{"compound": "LaCuSb2", "space_group": "P4/nmm", "method": "PBEsol", "heat of formation [eV per atom]": -0.8}
{"compound": "NaBiNiWO6", "space_group": "P2_1", "method": "r²SCANh", "theoretical energy gap [eV]": 3.5}
{"compound": "Be4TeSe3", "space_group": "Pmn21", "method": "derived from a search for surface states (r²SCAN)", "remark": "may differ on a face or cut of like energy", "semi-local surface gap normalised to the bulk value, E_g,surf/E_g,bulk [%]": 92}
{"compound": "BaSrZnTeO6", "space_group": "F-43m", "system": "bands: hse06, direction: fastest, kelvin: 300, field: 100, length: 50", "method": "ensemble Monte Carlo (on r²SCAN's valleys corrected by HSE06)", "remark": "with imaginary phonons left out", "electron peak velocity v_peak [10⁷ cm/s]": 2.30, "field required for 90% of maximum electron velocity [kV/cm]": 330, "drift velocity of electrons in an electric field of 100 kV/cm [10⁷ cm/s]": 0.95, "average carrier energy for electrons under a 100 kV/cm applied field [eV]": 0.052, "average electron velocity over the first 50 nm at 100 kV/cm [10⁷ cm/s]": 0.91, "μ_e along the field (Monte Carlo) [cm²/(V s)]": 130}
{"compound": "Al15VTe8S16", "space_group": "Pc", "method": "r²SCAN+rVV10", "theoretical energy gap [eV]": 0.9}
{"compound": "SrAg3Ru4O12", "space_group": "C2/m", "method": "r2SCAN", "volume [Å^3/atom]": 14}
{"compound": "NiIr2Ge6", "space_group": "P-3m1", "method": "r2SCAN", "crystallographic density D_x [g/cm³]": 9.75, "decomposition energy (negative if stable) [meV/atom]": 56, "cohesion energy [eV per atom]": 4.86, "density of states at the Fermi energy [per eV per atom]": 0.27}
{"compound": "Ta7Nb2Au4C6", "space_group": "P2/m", "method": "r2SCAN", "heat of formation [eV per atom]": -0.5}
{"compound": "SrP3", "space_group": "C2/m", "method": "HSE06", "theoretical smallest direct gap [eV]": 0.32, "theoretical SOC-corrected band gap [eV]": 0.32}
{"compound": "K3NaMgCl6", "space_group": "R-3c", "method": "r²SCAN+rVV10", "volume [Å^3/atom]": 26}
{"compound": "SrLaAlGeO6", "space_group": "P4/nmm", "method": "r2SCAN", "volume [Å^3/atom]": 11}
{"compound": "Li3In3Rh4F24", "space_group": "R-3", "method": "PBEsol", "theoretical energy gap [eV]": 1.2}